Formula & Symmetry & Functional & Result \\
\hline
MgPd12Al3 & P4/mmm & r²SCAN & plasma frequency ω$_{p}$ 4.75 eV; root mean square (RMS) electron velocity on the Fermi surface 4.03 ×10⁵ m/s; interconnect figure of merit ρλ 10.4 ×10⁻¹⁶ Ω m²; smallest principal plasma frequency 4.13 eV; plasma frequency along the direction where it is highest 5.03 eV; ρλ product along the best axis 9.53 ×10⁻¹⁶ Ω m² \\
tetragonal Ag1 Ca5 Pd4 & No. 123 & r²SCAN & bare intraband plasma frequency ħω_p 4.61 eV; smallest eigenvalue of the unscreened plasma frequency tensor 4.01 eV; lowest volume plasmon energy E$_{p}$ 9.76 eV; quasi-static Q$_{LSPR}$ (−ε$_{1}$/ε$_{2}$) at 633 nm 1.7; solar-weighted absorptance of an optically thick sample 29 %; VLT (10 nm film) 48 % \\
Y14Ge4O29F5 & P1 & r²SCAN & m$_{e}$* (DOS) 4.2 m0; effective density of states in the conduction band at 300 K 2.1e+20 cm^-3; energy difference from the first conduction band to the next with the same spin 0.06 eV; separation between E$_{c}$↑ and E$_{c}$↓ 4.09 eV; effective mass of a hole (m*$_{h}$) 6.7 m0; hole density-of-states effective mass 3.9 m0 \\
monoclinic Ba2 N2 O11 Ti6 & No. 8 & r2SCAN shifted to the HSE06 gap & photon energy at which the direct absorption coefficient reaches 1 μm⁻¹ 3.25 eV; calculated E$_{onset}$ − E$_{g}$ 0.03 eV; photon energy at which the direct absorption coefficient reaches 10 μm⁻¹ 3.68 eV; α at 589 nm (direct transitions only) 0.00 per μm; theoretical maximum power conversion efficiency of a 0.5 μm thick solar cell from direct absorption 2.3 % \\
monoclinic Cd1 P1 S1 Se2 & No. 12 & r2SCAN+rVV10 shifted to the HSE06 gap & refractive index at 589 nm normal to the ab plane 2.53; RI at 589 nm (along a) 2.87; refractive index along the b axis at 589 nm 2.92 \\
monoclinic C$_{7}$H$_{7}$BrO & No. 4 & HSE & calculated band-gap energy 4.53 eV \\
CsGd(NH2)4 & Cc & r²SCAN & avg. Bader vol. (Cs) 38.0 Å^3; avg. Bader vol. (Gd) 15.9 Å^3; avg. Bader vol. (N) 19.4 Å^3; avg. Bader vol. (H) 5.4 Å^3 \\
ScZr4Ru & C2/m & r²SCAN & bulk resistivity times mean free path along the axis where the product is largest 20.2 ×10⁻¹⁶ Ω m² \\